{"formula": "stishovite (SiO2)", "sg": "P42/mnm", "case": "at 4 GPa", "xc": "BKS (force field)", "enthalpy difference with respect to the P63/mmc structure [meV/atom]": -362.4}